{"formula": "Ta8Cu", "sg": "I4/mmm", "xc": "DFT (r2SCAN)", "remark": "without LO-TO splitting", "highest-frequency Γ mode without LO–TO splitting [cm⁻¹]": 169}
{"formula": "Ag2ZnSiS2Se2", "sg": "No. 42", "case": "at the lattice parameters of Ag2ZnGeS2Se2", "xc": "DFT-PBEsol", "remark": "without LO-TO splitting", "highest-frequency Γ mode without LO–TO splitting [cm⁻¹]": 443}
{"formula": "CuBC4N4", "sg": "No. 215", "case": "ε_biax = -2.4% in the (001) plane, all other strains zero", "xc": "DFT (r2SCAN)", "remark": "without LO-TO splitting", "highest-frequency Γ mode without LO–TO splitting [cm⁻¹]": 2355}
{"formula": "Pd3Se2", "sg": "No. 155", "xc": "DFT-PBEsol", "remark": "without LO-TO splitting", "highest-frequency Γ mode without LO–TO splitting [cm⁻¹]": 223}
{"formula": "InAlBP3", "sg": "No. 31", "xc": "DFT-PBEsol", "remark": "without LO-TO splitting", "highest-frequency Γ mode without LO–TO splitting [cm⁻¹]": 673}
{"formula": "Zr3NiO", "sg": "No. 63", "xc": "PET-OMAD-S (machine-learned potential)", "remark": "without LO-TO splitting", "highest-frequency Γ mode without LO–TO splitting [cm⁻¹]": 444}
{"formula": "Ba2OsBiO6", "sg": "No. 148", "case": "+0.75% [1-100] uniaxial strain", "xc": "hybrid DFT (HSE06)", "remark": "not the ground state; without LO-TO splitting", "highest-frequency Γ mode without LO–TO splitting [cm⁻¹]": 753}
{"formula": "Au2InO4", "sg": "No. 88", "xc": "DFT (r2SCAN)", "remark": "without LO-TO splitting", "highest-frequency Γ mode without LO–TO splitting [cm⁻¹]": 557}
{"formula": "CdHg4S3Te2", "sg": "R3m", "case": "on the lattice of MgHg4S3Te2", "xc": "DFT (r2SCAN)", "remark": "without LO-TO splitting", "highest-frequency Γ mode without LO–TO splitting [cm⁻¹]": 274}
{"formula": "NaAgAl2S4", "sg": "No. 82", "xc": "MACE-MPA-0+D3(BJ) (machine-learned potential)", "remark": "without LO-TO splitting", "highest-frequency Γ mode without LO–TO splitting [cm⁻¹]": 450}
{"formula": "vacancy-ordered double perovskite Cs2HfBr6", "sg": "Fm-3m", "xc": "PET-OMat-S (machine-learned potential)", "remark": "without LO-TO splitting", "highest-frequency Γ mode without LO–TO splitting [cm⁻¹]": 192}
{"formula": "ZrCuAg2", "sg": "No. 139", "xc": "hybrid DFT (HSE06)", "remark": "without LO-TO splitting", "highest-frequency Γ mode without LO–TO splitting [cm⁻¹]": 198}